amorphous phase of In-Ga-Zn-O with 3:1:1 cation stoichiometry, O atom (bonded to 3 In and 1 Ga; 2.54 Å from the defect) at an O vacancy holding two H (charge 0; as two H on metals; the missing O was bonded to 4 In; nearest metals In at 2.1 Å, In at 2.2 Å, In at 2.4 Å, In at 2.6 Å and In at 3.8 Å)
functional: DFT-r2SCAN
remark: not checked against measurements; a learned potential made the glass; the structure isn't a minimum in HSE06; with the core hole its sign may differ
ΔE<sub>B</sub>(O 1s, initial state) with respect to the pristine-film O average: 0.59 eV
O 1s BE shift (initial state only, same atom, defective minus pristine): -0.04 eV

B in place of one Ni atom 1.4 Å below the Al-terminated NiAl(100) surface, B relaxes off the site
functional: r2SCAN+rVV10 on rescaled rev-vdW-DF2 geometries
remark: the same calculation in rev-vdW-DF2 missed its lab check on pure metals; the clean slab may be magnetic
formation energy of substitutional B on the Ni site relative to BH<sub>3</sub>(g) − 3/2 H<sub>2</sub>(g) and ferromagnetic Ni(s): 0.07 eV

amorphous phase of In-Ga-Zn-O with 1:2:1 cation stoichiometry, In atom (bonded to 4 O; to 5 O without the defect; 2.88 Å from the defect) at an O vacancy (charge +2; the missing O was bonded to 1 In, 1 Ga and 1 Zn; nearest metals Zn at 2.4 Å, Ga at 2.8 Å, In at 2.9 Å, Ga at 3.1 Å and Ga at 3.2 Å)
functional: DFT-r2SCAN
remark: such values missed their lab check, which had only other elements; a learned potential made the glass; the sign means little, as η is near 1
indium-115 quadrupolar coupling C_Q: -193 MHz
electric-field-gradient (EFG) asymmetry η: 0.92

Si<sub>3</sub>H<sub>8</sub>* splitting into SiH<sub>3</sub>SiH<sub>2</sub>* and SiH<sub>3</sub>* on the (112) facet of tetragonal WSi<sub>2</sub>, Si-terminated, with 6.4 Br per nm² preadsorbed, 1.24 nm² of surface per periodic cell
functional: RPBE//rev-vdW-DF2
remark: the surface itself rearranges; the layer has a lower arrangement that the search missed; the layer rearranges into a higher form than its reference, and a lower one may exist; DFT didn't follow the whole path; the reactant is unbound in this method, so this means little
activation energy from the adsorbed reactant: 2.96 eV